First-principles data

GaGeLaPd2 (P4/nmm, tetragonal), neutral C in an interstitial position (C_i), simulation box of 30 atoms; HISS; average DOS within approximately ±0.4 eV of the Fermi level: 0.458 states/eV per atom
BaNbO6SrTa (F-43m, cubic); PBEsol (remark: doubtful: the cell and its end members may not have kept one structure); E_mix (ref. Ba2TaNbO6 and Sr2TaNbO6, both Fm-3m): 3.708 meV per atom
CsNaCd2Sb2 (P-3m1), (11-20) surface, 9.7 Å film; LDA; VBM depth below vacuum: 3.69 eV
6R-TaS2 (R3m), Se substituting for Ta (site 2 of 2), 1 in 8; rev-vdW-DF2; average DOS within approximately ±0.4 eV of the Fermi level: 0.406 states/eV per atom
O11SrTa4 (P6322, hexagonal), O-site Se (Se_O) (site 2 of 3), substituted fraction x = 1/22; optB86b-vdW; calculated widest DOS gap near the Fermi level EF: 2.207 eV; calculated electronic gap between occupied and empty levels: 2.207 eV
InO3Ta (C2/m, monoclinic); PBEsol (remark: without LO-TO splitting); top zone-centre optical mode: 905 1/cm
211 MAX phase AlCNb2, Al-site Pt (Pt_Al), substituted fraction x = 1/8; PBEsol (remark: doubtful); substitution energy: 0.17 eV
AgLaS2SrTe (Cmcm, orthorhombic), Te-site Bi (Bi_Te), with 25% bismuth; PBEsol (remark: doubtful: the k-mesh, or the interpolation on it, may be too coarse); cell spin magnetic moment: 0.189 μ_B; maximum local spin moment: 0.047 μ_B
rhombohedral AlLaO3, Al-site Pb (Pb_Al), with 7.14% lead; r2SCAN; cell spin magnetic moment: 1 μ_B; maximum local spin moment: 0.224 μ_B
tetragonal O3W (P4/ncc, tetragonal), W-site Pt (Pt_W), substituted fraction x = 1/8; AM05; cell spin magnetic moment: 2 μ_B; maximum local spin moment: 0.631 μ_B
Ba7Cl2F12 (P-6, hexagonal); N12-SX; calculated widest DOS gap near the Fermi level EF: 7.715 eV; calculated electronic gap between occupied and empty levels: 7.715 eV
BCr2Pt6(111) surface (Fm-3m, cubic), film thickness 18.4 Å; r2SCAN; surface energy: 1.76 J/m^2
F3Pt (P321, trigonal); PBEsol; average DOS within approximately ±0.4 eV of the Fermi level: 0.427 states/eV per atom
Ti5Nb3C2N6 (Pm), neutral Nb vacancy (next to 1 C and 5 N), 32-atom cell; HSE06; average DOS within approximately ±0.4 eV of the Fermi level: 0.282 states/eV per atom
Al2Hf6N(111) surface (Fm-3m, cubic), film thickness 10.0 Å; r2SCAN+SOC; average DOS within approximately ±0.2 eV of the Fermi level: 0.973 states/eV per atom
N9Ta17V (Cm, monoclinic); BEEF-vdW; average DOS within approximately ±0.4 eV of the Fermi level: 0.400 states/eV per atom
CdCoOS, (100)-cut slab, roughly 11 angstroms thick, using the ordered phase's crystallographic axes, outermost cadmium atoms replaced by calcium; PBEsol (remark: doubtful: the cells may differ in a second way, such as a distortion that only some of them made, so their differences needn't come from the stated change); magnetic moment: 0.59 μB per atom
GeSi2Ti2V(010) surface (Cmmm, orthorhombic), film thickness 12.8 Å; PBEsol; surface energy: 1.28 J/m^2
Bi4Sb2Se4Te5 (Cm, monoclinic), nanosheet, 2L; HSEsol (remark: doubtful); VBM depth below vacuum: 5.46 eV
Ruddlesden-Popper Ba2ZrO4 (I4/mmm), Ce substituting for Ba, 1 in 10; PBEsol (remark: doubtful: the moment doesn't fit the electron count, so bands are partly filled on this k-mesh); calculated widest DOS gap near the Fermi level EF: 3.115 eV; calculated electronic gap between occupied and empty levels: 0.000 eV
MgWN2 (P63/mmc); r2SCAN; CBM effective mass: 0.48 m_0
MoW6(100) surface (Fmmm, orthorhombic), film thickness 7.9 Å; r2SCAN+SOC; average DOS within approximately ±0.2 eV of the Fermi level: 0.778 states/eV per atom
Co5Sb5V4 (I-4, tetragonal), neutral Co vacancy (Vac_Co) (7-fold site), simulation box of 28 atoms; SOGGA11; cell spin magnetic moment: 0.957 μ_B; maximum local spin moment: 0.363 μ_B
Pb4S2Se3Sn(010) surface (Cm, monoclinic), film thickness 8.5 Å; HSE06; calculated band-gap energy: 1.60 eV